Relaxed structures from a DFT study of the reaction SiH2Cl2* → SiH2Cl* + Cl* on Si-terminated NiSi2(111) precovered with 5.2 CH2CHCH2 per nm²

They can include metastable forms and reference structures, such as a clean host or a free molecule. Learned potentials proposed many of the starting structures, and made any amorphous part.

A slab (C18H30Ni36Si72), relaxed in rev-vdW-DF2 with the first 54 atoms held:
156
Lattice="11.5344 0 0 -5.7672 9.9891 0 0 0 30" pbc="T T F"
Si 0 2.22 6
Si 3.845 2.22 6
Si 7.69 2.22 6
Si -1.922 5.55 6
Si 1.922 5.55 6
Si 5.767 5.55 6
Si -3.845 8.879 6
Si 0 8.879 6
Si 3.845 8.879 6
Ni 1.922 1.11 6.785
Ni 5.767 1.11 6.785
Ni 9.612 1.11 6.785
Ni 0 4.44 6.785
Ni 3.845 4.44 6.785
Ni 7.69 4.44 6.785
Ni -1.922 7.769 6.785
Ni 1.922 7.769 6.785
Ni 5.767 7.769 6.785
Si 0 0 7.57
Si 3.845 0 7.57
Si 7.69 0 7.57
Si -1.922 3.33 7.57
Si 1.922 3.33 7.57
Si 5.767 3.33 7.57
Si -3.845 6.659 7.57
Si 0 6.659 7.57
Si 3.845 6.659 7.57
Si 1.922 1.11 9.139
Si 5.767 1.11 9.139
Si 9.612 1.11 9.139
Si 0 4.44 9.139
Si 3.845 4.44 9.139
Si 7.69 4.44 9.139
Si -1.922 7.769 9.139
Si 1.922 7.769 9.139
Si 5.767 7.769 9.139
Ni 0 0 9.924
Ni 3.845 0 9.924
Ni 7.69 0 9.924
Ni -1.922 3.33 9.924
Ni 1.922 3.33 9.924
Ni 5.767 3.33 9.924
Ni -3.845 6.659 9.924
Ni 0 6.659 9.924
Ni 3.845 6.659 9.924
Si 0 2.22 10.709
Si 3.845 2.22 10.709
Si 7.69 2.22 10.709
Si -1.922 5.55 10.709
Si 1.922 5.55 10.709
Si 5.767 5.55 10.709
Si -3.845 8.879 10.709
Si 0 8.879 10.709
Si 3.845 8.879 10.709
Si -1.904 3.329 12.291
Si 1.953 3.326 12.289
Si 5.787 3.33 12.294
Si -3.803 6.643 12.296
Si 3.88 6.634 12.28
Si 0.037 6.656 12.302
Si -5.735 9.969 12.28
Si -1.887 9.987 12.302
Si 1.931 9.981 12.287
Ni 0.017 2.204 13.008
Ni 3.875 2.232 13.041
Ni 7.699 2.216 13.036
Ni 1.969 5.537 13.034
Ni -3.814 8.864 13.039
Ni 3.863 8.856 13.005
Ni -1.877 5.533 13.051
Ni 5.808 5.541 13.052
Ni 0.032 8.882 13.069
Si 9.623 1.088 13.734
Si 1.96 1.106 13.791
Si 0.057 4.429 13.836
Si 7.727 4.43 13.837
Si 1.948 7.738 13.83
Si -1.89 7.754 13.809
Si 5.792 7.767 13.809
Si 5.766 1.118 13.864
Si 3.881 4.436 13.891
Si 0.013 2.169 15.379
Si 3.871 8.871 15.402
Si 7.724 2.198 15.486
Si 3.86 2.261 15.533
Si -1.81 5.504 15.522
Si 2.004 5.478 15.507
Si 5.876 5.55 15.476
Si -3.759 8.869 15.503
Si 0.054 8.878 15.548
Ni 1.944 1.104 16.036
Ni 9.623 1.077 15.969
Ni 5.796 1.119 16.125
Ni 0.107 4.356 16.099
Ni 7.787 4.41 16.098
Ni -1.859 7.724 16.051
Ni 1.967 7.739 16.08
Ni 5.817 7.793 16.066
Ni 3.979 4.493 16.19
Si 3.889 6.749 16.844
Si 0.021 0.024 16.853
Si -1.842 3.263 16.9
Si -3.794 6.648 16.936
Si 0.082 6.594 16.923
Si 7.751 0.003 16.97
Si 5.877 3.301 16.951
Si -1.883 9.975 16.967
Si 1.25 2.861 17.526
C 3.834 4.198 18.263
H 3.263 2.167 18.6
C 2.795 3.164 18.608
C -0.168 0.579 18.677
C -1.382 2.895 18.721
C 5.239 3.785 18.688
H 3.547 5.163 18.708
C -0.053 2.116 18.802
H 6.222 6.471 18.79
C -0.106 6.64 18.842
C 7.306 6.683 18.834
H -2.228 8.503 18.925
H 2.19 8.594 18.943
C -2.256 9.6 18.864
C 1.797 9.621 18.887
H -3.319 9.893 18.907
H 10.407 0.195 19.048
H -1.123 6.238 18.997
H 0.7 9.571 18.966
H 5.828 4.622 19.075
H -0.118 7.695 19.147
H 9.325 2.374 19.223
H -1.267 3.873 19.217
H -4.143 7.711 19.218
H 0.614 0.089 19.282
H 8.038 4.671 19.346
H 5.255 2.981 19.436
H 0.868 4.781 19.45
C 0.872 5.859 19.636
H 2.445 3.32 19.65
C 7.999 5.703 19.715
H 0.387 2.329 19.795
C 4.224 0.189 20.035
C 8.104 0.436 20.014
H 4.304 1.279 20.084
H 9.091 0.138 20.382
H 6.503 1.789 20.37
C 1.73 6.345 20.542
C 7.491 1.437 20.66
H 1.767 7.408 20.792
C -2.984 5.983 20.902
H 2.413 5.686 21.083
H -1.117 8.373 21.078
C -1.058 9.464 21.057
H -3.002 6.994 21.317
H 7.97 1.944 21.499
H -2.497 5.21 21.499
H -0.568 9.947 21.903
